1. Pt5HgP [P4/mmm]: r2SCAN permittivity at 633 nm (ε1) -3.4, permittivity at 633 nm (ε2) 30